antipolar orthorhombic (Pbca) Hf0.5Zr0.5O2 doped with 6.25 cat.% Gd, charge-compensated by oxygen vacancies on 1.56% of the O sites, coherent with the (001) plane of the polar phase at -2% biaxial strain, in its own most stable orientation, one SQS supercell (Hf15Zr15Gd2O63)
functional: r²SCAN+rVV10
Q_Bader(Gd), mean: 2.19 e
Q_Bader(Hf), mean: 2.73 e
Q_Bader(Zr), mean: 2.68 e
Q_Bader(O), mean: -1.36 e

monoclinic (P21/c) HfO2 with Gd on 12.5% of the cation sites and Nb on 12.5% of the cation sites, stress-free, one quasi-random Hf24Gd4Nb4O64 cell
functional: r²SCAN+rVV10
Q_Bader(Gd), mean: 2.19 e
Q_Bader(Hf), mean: 2.72 e
Q_Bader(Nb), mean: 2.87 e
Q_Bader(O), mean: -1.34 e

polar orthorhombic (Pca21) HfO2 with Gd on 6.25% of the cation sites and compensating vacancies on 1.56% of the O sites, (111) film at -3% biaxial strain, one quasi-random Hf30Gd2O63 cell
functional: r²SCAN+rVV10
Q_Bader(Gd), mean: 2.19 e
Q_Bader(Hf), mean: 2.72 e
Q_Bader(O), mean: -1.36 e

gadolinium and tantalum co-doped tetragonal-phase Hf0.5Zr0.5O2 (P42/nmc), at 3.12% and 3.12% of cation sites, respectively, fully relaxed, single Hf15Zr15GdTaO64 SQS
functional: r²SCAN+rVV10
Q_Bader(Gd), mean: 2.22 e
Q_Bader(Hf), mean: 2.74 e
Q_Bader(Zr), mean: 2.70 e
Q_Bader(Ta), mean: 3.00 e
Q_Bader(O), mean: -1.36 e

Gd,Ce-codoped polar orthorhombic (Pca2_1) Hf0.5Zr0.5O2 with Gd on 6.25% and Ce on 3.12% of the cation sites and compensating vacancies on 1.56% of the O sites, fully relaxed, single Zr15Hf14Gd2CeO63 SQS
functional: r²SCAN+rVV10
Q_Bader(Gd), mean: 2.21 e
Q_Bader(Hf), mean: 2.73 e
Q_Bader(Zr), mean: 2.69 e
Q_Bader(Ce), mean: 2.37 e
Q_Bader(O), mean: -1.35 e

P21/c HfO2 co-doped with 3.12% Gd on the cation sublattice and 1.56% F on the anion sublattice, fully relaxed, single Hf31GdO63F SQS
functional: r²SCAN+rVV10
Q_Bader(Gd), mean: 2.21 e
Q_Bader(Hf), mean: 2.72 e
Q_Bader(O), mean: -1.36 e
Q_Bader(F), mean: -0.80 e

Gd,Ce-codoped polar orthorhombic (Pca2_1) HfO2 with Gd on 6.25% and Ce on 3.12% of the cation sites and compensating vacancies on 1.56% of the O sites, fully relaxed, single Hf29Gd2CeO63 SQS
functional: r²SCAN+rVV10
Q_Bader(Gd), mean: 2.21 e
Q_Bader(Hf), mean: 2.73 e
Q_Bader(Ce), mean: 2.37 e
Q_Bader(O), mean: -1.36 e

monoclinic (P21/c) HfO2 where Gd and Sc occupy 3.12% and 3.12% of the cation sites and compensating vacancies occupy 1.56% of the O sites, fully relaxed, single Hf30GdScO63 SQS
functional: r²SCAN+rVV10
Q_Bader(Gd), mean: 2.20 e
Q_Bader(Hf), mean: 2.72 e
Q_Bader(Sc), mean: 2.09 e
Q_Bader(O), mean: -1.36 e

tetragonal (P42/nmc) Hf0.5Zr0.5O2 with Gd on 6.25% of the cation sites, Si on 3.12% of the cation sites and compensating vacancies on 1.56% of the O sites, stress-free, one quasi-random Zr15Hf14Gd2SiO63 cell
functional: r²SCAN+rVV10
Q_Bader(Gd), mean: 2.23 e
Q_Bader(Hf), mean: 2.74 e
Q_Bader(Zr), mean: 2.69 e
Q_Bader(Si), mean: 3.31 e
Q_Bader(O), mean: -1.37 e

polar orthorhombic (Pca21) HfO2 with Gd on 6.25% of the cation sites, Ti on 3.12% of the cation sites and compensating vacancies on 1.56% of the O sites, stress-free, one quasi-random Hf29Gd2TiO63 cell
functional: r²SCAN+rVV10
Q_Bader(Gd), mean: 2.21 e
Q_Bader(Hf), mean: 2.73 e
Q_Bader(Ti), mean: 2.32 e
Q_Bader(O), mean: -1.36 e

orthorhombic Hf0.5Zr0.5O2 (Pbcn, nonpolar) doped with 3.12 cation% Gd and 1.56 anion% F, fully relaxed, single Zr16Hf15GdO63F SQS
functional: r²SCAN+rVV10
Q_Bader(Gd), mean: 2.25 e
Q_Bader(Hf), mean: 2.74 e
Q_Bader(Zr), mean: 2.70 e
Q_Bader(O), mean: -1.36 e
Q_Bader(F), mean: -0.82 e

Gd,Ti-codoped t-Hf0.5Zr0.5O2 (P42/nmc) with 12.5% Gd and 6.25% Ti on the cation sublattice and 3.12% of O sites vacant for charge compensation, fully relaxed, single Hf13Zr13Gd4Ti2O62 SQS
functional: r²SCAN+rVV10
remark: the tetragonal cell is distorted, and is tetragonal only on average
Q_Bader(Gd), mean: 2.21 e
Q_Bader(Hf), mean: 2.73 e
Q_Bader(Zr), mean: 2.69 e
Q_Bader(Ti), mean: 2.30 e
Q_Bader(O), mean: -1.35 e

antipolar orthorhombic ZrO2 (Pbca) with 3.12 cat.% Gd, 3.12 cat.% Sc and charge-compensating oxygen vacancies (1.56% of O sites), fully relaxed, single Zr30GdScO63 SQS
functional: r²SCAN+rVV10
Q_Bader(Gd), mean: 2.18 e
Q_Bader(Zr), mean: 2.69 e
Q_Bader(Sc), mean: 2.14 e
Q_Bader(O), mean: -1.35 e

gadolinium-doped Hf0.5Zr0.5O2 in the polar Pca2_1 phase, Gd on 12.5% of cation sites with compensating V_O on 3.12% of O sites, fully relaxed, single Hf14Zr14Gd4O62 SQS
functional: r²SCAN+rVV10
Q_Bader(Gd), mean: 2.21 e
Q_Bader(Hf), mean: 2.72 e
Q_Bader(Zr), mean: 2.68 e
Q_Bader(O), mean: -1.36 e

tetragonal (P42/nmc) ZrO2 with Gd on 6.25% of the cation sites and compensating vacancies on 1.56% of the O sites, clamped to the polar phase's (111) plane at -2% biaxial strain, in its own lowest orientation, one quasi-random Zr30Gd2O63 cell
functional: r²SCAN+rVV10
Q_Bader(Gd), mean: 2.22 e
Q_Bader(Zr), mean: 2.69 e
Q_Bader(O), mean: -1.35 e

polar o-ZrO2 co-doped with cation-site Gd (12.5%) and anion-site F (6.25%), fully relaxed, single Zr28Gd4O60F4 SQS
functional: r²SCAN+rVV10
Q_Bader(Gd), mean: 2.22 e
Q_Bader(Zr), mean: 2.69 e
Q_Bader(O), mean: -1.35 e
Q_Bader(F), mean: -0.82 e

monoclinic (P21/c) Hf0.5Zr0.5O2 where Gd and Sc occupy 3.12% and 3.12% of the cation sites and compensating vacancies occupy 1.56% of the O sites, fully relaxed, single Hf15Zr15GdScO63 SQS
functional: r²SCAN+rVV10
Q_Bader(Gd), mean: 2.20 e
Q_Bader(Hf), mean: 2.72 e
Q_Bader(Zr), mean: 2.68 e
Q_Bader(Sc), mean: 2.09 e
Q_Bader(O), mean: -1.35 e

antipolar orthorhombic ZrO2 (space group Pbca) in which gadolinium substitutes for 6.25% of the cations and fluorine for 3.12% of the anions, fully relaxed, single Zr30Gd2O62F2 SQS
functional: r²SCAN+rVV10
Q_Bader(Gd), mean: 2.22 e
Q_Bader(Zr), mean: 2.69 e
Q_Bader(O), mean: -1.35 e
Q_Bader(F), mean: -0.82 e

m-phase Hf0.5Zr0.5O2 (P21/c) containing gadolinium at 12.5% and niobium at 12.5% of all cations, fully relaxed, single Hf12Zr12Gd4Nb4O64 SQS
functional: r²SCAN+rVV10
Q_Bader(Gd), mean: 2.19 e
Q_Bader(Hf), mean: 2.72 e
Q_Bader(Zr), mean: 2.68 e
Q_Bader(Nb), mean: 2.87 e
Q_Bader(O), mean: -1.33 e

P42/nmc tetragonal Hf0.5Zr0.5O2, Gd on 6.25% of cation sites, compensating O vacancies on 1.56% of O sites, fully relaxed, single Hf15Zr15Gd2O63 SQS
functional: r²SCAN+rVV10
Q_Bader(Gd), mean: 2.22 e
Q_Bader(Hf), mean: 2.73 e
Q_Bader(Zr), mean: 2.70 e
Q_Bader(O), mean: -1.36 e

polar orthorhombic ZrO2 (space group Pca2_1) with 12.5% of the cations replaced by Gd and 12.5% by Ta, fully relaxed, single Zr24Gd4Ta4O64 SQS
functional: r²SCAN+rVV10
Q_Bader(Gd), mean: 2.21 e
Q_Bader(Zr), mean: 2.69 e
Q_Bader(Ta), mean: 3.03 e
Q_Bader(O), mean: -1.33 e

polar orthorhombic (Pca21) Hf0.5Zr0.5O2 with Gd on 3.12% of the cation sites, Ga on 3.12% of the cation sites and compensating vacancies on 1.56% of the O sites, stress-free, one quasi-random Hf15Zr15GdGaO63 cell
functional: r²SCAN+rVV10
Q_Bader(Gd), mean: 2.21 e
Q_Bader(Hf), mean: 2.73 e
Q_Bader(Zr), mean: 2.68 e
Q_Bader(Ga), mean: 1.99 e
Q_Bader(O), mean: -1.36 e

monoclinic (P21/c) ZrO2 where Gd and Si occupy 12.5% and 6.25% of the cation sites and compensating vacancies occupy 3.12% of the O sites, fully relaxed, single Zr26Gd4Si2O62 SQS
functional: r²SCAN+rVV10
Q_Bader(Gd), mean: 2.21 e
Q_Bader(Zr), mean: 2.67 e
Q_Bader(Si), mean: 3.30 e
Q_Bader(O), mean: -1.37 e

P42/nmc tetragonal ZrO2, Gd on 18.8% of cation sites, compensating O vacancies on 4.69% of O sites, fully relaxed, single Zr26Gd6O61 SQS
functional: r²SCAN+rVV10
remark: nearer to cubic than to tetragonal
Q_Bader(Gd), mean: 2.22 e
Q_Bader(Zr), mean: 2.69 e
Q_Bader(O), mean: -1.36 e